NbZrSr₂O₆ (P4/mmm, no. 123) (cell parameters taken from Sr₂TiNbO₆) was studied in DFT-PBE, where its density of states N(E) averaged over approximately EF ± 0.2 eV equals 0.199 states/eV per atom.